[r²SCAN ΔSCF on r²SCAN+rVV10 geometries] α-cristobalite SiO₂(101) surface with 4.9 single silanol groups per nm², C atom (in a molecule with no bond to the surface; bonded to 2 H, O and C) of intact adsorbed SiMe3(OEt), coverage 0.61 per nm² (remark: not checked against measurements): core-level C 1s binding-energy shift (relative to C bonded to 2 H, O and C in gaseous SiMe3(OEt)) = 0.04 eV, initial-state part of the C 1s shift (relative to C bonded to 2 H, O and C in gaseous SiMe3(OEt)) = 0.71 eV, final-state (screening) part of the C 1s shift (relative to C bonded to 2 H, O and C in gaseous SiMe3(OEt)) = -0.67 eV
[r²SCAN ΔSCF on r²SCAN+rVV10 geometries] pristine W(110), C atom (in C2H6N; bonded to 3 H and N; one of 2 alike) of reacted Ta(NMe2)5 (split into C8H24N4Ta (on W) and C2H6N (on W)), coverage 0.88 per nm² (remark: not checked against measurements; other products may be lower): core-level C 1s binding-energy shift (relative to C bonded to 3 H and N in gaseous Ta(NMe2)5, after adding the adsorbate-free surface's work function) = -0.35 eV, initial-state part of the C 1s shift (relative to C bonded to 3 H and N in gaseous Ta(NMe2)5, after adding the adsorbate-free surface's work function) = 2.10 eV, final-state (screening) part of the C 1s shift (relative to C bonded to 3 H and N in gaseous Ta(NMe2)5, after adding the adsorbate-free surface's work function) = -2.45 eV
[r²SCAN ΔSCF on r²SCAN+rVV10 geometries] (0001)-oriented α-Al₂O₃ with its surface hydroxylated to 15.3 bridging OH per nm², C atom (in a molecule with no bond to the surface; bonded to 2 O and C) of intact adsorbed acetic acid, coverage 0.73 per nm² (remark: not checked against measurements; less sure, as electrons probably drifted into a level that the hole pulls down): core-level C 1s binding-energy shift (relative to C bonded to 2 O and C in gaseous AcOH) = -1.61 eV, final-state (screening) part of the C 1s shift (relative to C bonded to 2 O and C in gaseous AcOH) = -1.24 eV
[RPBE ΔSCF on r²SCAN+rVV10 geometries] pristine RuAl(110), C atom (in C8H10O2Ru; bonded to 2 H, C and Ru; one of 2 alike) of reacted tricarbonyl(2,3-dimethylbutadiene)ruthenium (split into C8H10O2Ru (on Al and Ru) and CO (on Ru)), coverage 1.00 per nm² (remark: not checked against measurements; other products may be lower; a charge-transfer final state, so the main line may lie higher): core-level C 1s binding-energy shift (relative to C bonded to 2 H, C and Ru in gaseous Ru(dmbd)(CO)3, after adding the adsorbate-free surface's work function) = -1.77 eV
[r²SCAN ΔSCF on r²SCAN+rVV10 geometries] Ir(111) slab with a p(2×2) array of O adatoms in threefold fcc positions (¼ monolayer), C atom (bonded to H, O and 2 C) of intact adsorbed iPrOH, coverage 0.98 per nm² (remark: not checked against measurements): core-level C 1s binding-energy shift (relative to C bonded to H, O and 2 C in gaseous iPrOH, after adding the adsorbate-free surface's work function) = -0.43 eV, initial-state part of the C 1s shift (relative to C bonded to H, O and 2 C in gaseous iPrOH, after adding the adsorbate-free surface's work function) = 1.62 eV, final-state (screening) part of the C 1s shift (relative to C bonded to H, O and 2 C in gaseous iPrOH, after adding the adsorbate-free surface's work function) = -2.05 eV
[r²SCAN ΔSCF on r²SCAN+rVV10 geometries] TiN(111), with a full layer of O in the places of the next N, and H on one O in three, C atom (in C4H12N, which has no bond to the surface; bonded to 3 H and C) of reacted BuNH2 (turned into C4H12N (with H from the slab, with no bond to the surface)), coverage 1.08 per nm² (remark: not checked against measurements; an idealized termination; other products may be lower; the hole is probably overscreened in this small cell; a charge-transfer final state, so the main line may lie higher): core-level C 1s binding-energy shift (relative to C bonded to 3 H and C in gaseous BuNH2, after adding the adsorbate-free surface's work function) = -0.75 eV, final-state (screening) part of the C 1s shift (relative to C bonded to 3 H and C in gaseous BuNH2, after adding the adsorbate-free surface's work function) = -1.48 eV
[r²SCAN ΔSCF on r²SCAN+rVV10 geometries] a-InGaZnO₄ functionalized with OH at 6.9 groups/nm², C atom (in C10H31N5Ta; bonded to 3 H and N; one of 10 alike) of reacted Ta(NMe2)5 (turned into C10H31N5Ta (with H from the slab, on Ga and O)), coverage 0.86 per nm² (remark: not checked against measurements; one small patch, and a learned potential made the glass; the surface is metastable, as it has a lower form; other products may be lower): core-level C 1s binding-energy shift (relative to C bonded to 3 H and N in gaseous Ta(NMe2)5) = 0.03 eV, initial-state part of the C 1s shift (relative to C bonded to 3 H and N in gaseous Ta(NMe2)5) = 0.81 eV, final-state (screening) part of the C 1s shift (relative to C bonded to 3 H and N in gaseous Ta(NMe2)5) = -0.78 eV
[r²SCAN ΔSCF on r²SCAN+rVV10 geometries] a-Si₃N₄ with 4.3 NH₂ sites and 4.3 NH sites per nm² of surface, C atom (bonded to H and 2 C; one of 3 alike) of intact adsorbed pyridine, coverage 0.86 per nm² (remark: not checked against measurements; one small patch, and a learned potential made the glass; the surface is metastable, as it has a lower form; less sure, as electrons probably drifted into a level that the hole pulls down): core-level C 1s binding-energy shift (relative to C bonded to H and 2 C in gaseous pyridine, 1.39 and 1.39 Å from its heavy neighbours) = -1.00 eV, final-state (screening) part of the C 1s shift (relative to C bonded to H and 2 C in gaseous pyridine, 1.39 and 1.39 Å from its heavy neighbours) = -1.42 eV
[RPBE ΔSCF on r²SCAN+rVV10 geometries] pristine Mo(110), C atom (bonded to H and 2 O, and to Mo of the surface) of intact adsorbed HCOOH, coverage 0.89 per nm² (remark: not checked against measurements): core-level C 1s binding-energy shift (relative to C bonded to H and 2 O in gaseous HCOOH, after adding the adsorbate-free surface's work function) = -4.84 eV
[HSE06 ΔSCF] nitrided 4H-SiC/SiO₂ stack with (0001) and (000-1) interfaces, C atom (bonded to 1 C at 1.67 Å and 3 Si at 1.89 to 1.92 Å; 0.0 Å from the defect's centre; at the interface at the Si face (0001) of 4H-SiC) at a C dangling bond (backed by three Si, a C adatom over a second-layer C) (charge +1; at the interface at the Si face (0001) of 4H-SiC) in a stack (remark: atoms' shifts narrowly missed their lab check; one small model of the interface): core-level C 1s binding-energy shift (relative to the same atom without the defect) = 1.70 eV
[PBEsol ΔSCF on r²SCAN+rVV10 geometries] Si(111) with a full monolayer of H, one bound to each top Si atom, C atom (in C2H5; bonded to 2 H and C, and to Si of the surface) of reacted C2H4 (turned into C2H5 (with H from the slab, on Si)), coverage 0.87 per nm² (remark: not checked against measurements; other products may be lower): core-level C 1s binding-energy shift (relative to C bonded to 2 H and C in gaseous C2H4) = -2.09 eV
[HSE06 ΔSCF on r²SCAN+rVV10 geometries] monoclinic HfO₂(1̄11) hydroxylated to 2.3 bridged and 2.3 terminal OH groups/nm², C atom (bonded to 3 H and C; one of 3 alike) of intact adsorbed AlEt3, coverage 0.76 per nm² (remark: not checked against measurements; a bond of the surface opens): core-level C 1s binding-energy shift (relative to C bonded to 3 H and C in gaseous AlEt3) = -1.05 eV
[PBEsol ΔSCF on r²SCAN+rVV10 geometries] pristine Ru(0001), C atom (bonded to 2 H and 2 C; one of 2 alike) of intact adsorbed BuNH2, coverage 0.99 per nm² (remark: not checked against measurements): core-level C 1s binding-energy shift (relative to C bonded to 2 H and 2 C in gaseous BuNH2, 1.52 and 1.52 Å from its heavy neighbours, after adding the adsorbate-free surface's work function) = -0.75 eV
[RPBE ΔSCF on r²SCAN+rVV10 geometries] bare Rh(111), C atom (in C2H6Al; bonded to 3 H and Al) of reacted AlHMe2 (split into C2H6Al (on Rh) and H (on Rh)), coverage 1.01 per nm² (remark: not checked against measurements; other products may be lower): core-level C 1s binding-energy shift (relative to C bonded to 3 H and Al in gaseous AlHMe2, after adding the adsorbate-free surface's work function) = -1.32 eV
[PBEsol ΔSCF on r²SCAN geometries] AlN, C at an interstitial site, charge -2, atom: C with 1 N at 1.54 Å and 4 Al at 1.80 to 2.01 Å, part of the defect (remark: such values missed their lab check): core-level C 1s binding-energy shift (relative to C on N's site at charge -1) = -0.04 eV
[HSE06 ΔSCF on r²SCAN geometries] 4H-SiC in P63mc, interstitial Si, 4H polytype, charge +4, atom: C with 5 Si at 1.83 to 2.02 Å, 1.8 Å from the defect (remark: such values missed their lab check): core-level C 1s binding-energy shift (relative to the same site in the perfect crystal) = 3.00 eV, core-level C 1s binding-energy shift (relative to the mean over C's sites in the perfect crystal) = 2.97 eV
[HSE06 ΔSCF on r²SCAN+rVV10 geometries] OH/H-terminated Ge(100)-(2×1) (one of each per dimer, all OH on the same side of the dimer row), C atom (in C9H24HfN3; bonded to 3 H and C; one of 3 alike) of the adsorbed product of the step O-H* + Hf(NEtMe)4 → O-Hf(NEtMe)3* + HNEtMe, coverage 0.78 per nm² (remark: not checked against measurements; the product may have lower forms): core-level C 1s binding-energy shift (relative to C bonded to 3 H and C in gaseous Hf(NEtMe)4) = -0.46 eV
[r²SCAN ΔSCF on r²SCAN+rVV10 geometries] (111)-oriented CoSi₂ with a bare surface ending in the atomic planes Si, Co, Si, C atom (bonded to H, 2 C and Zr; one of 5 alike) of intact adsorbed ZrCp(NMe2)3, coverage 0.91 per nm² (remark: not checked against measurements; the hole is probably overscreened in this small cell; a charge-transfer final state, so the main line may lie higher): core-level C 1s binding-energy shift (relative to C bonded to H, 2 C and Zr in gaseous ZrCp(NMe2)3, after adding the adsorbate-free surface's work function) = 0.52 eV, final-state (screening) part of the C 1s shift (relative to C bonded to H, 2 C and Zr in gaseous ZrCp(NMe2)3, after adding the adsorbate-free surface's work function) = -1.61 eV